{"compound": "NbIr", "space_group": "P4/mmm", "system": "Lu substituting for Nb, 6.25% Lu", "method": "v2-sregTM", "density of states within about 0.4 eV of the Fermi level [states/eV per atom]": 0.827}
{"compound": "Sc6Al2N", "space_group": "Fm-3m", "system": "neutral Sc vacancy, 36-atom cell", "method": "PBEsol", "density of states within about 0.4 eV of the Fermi level [states/eV per atom]": 0.809}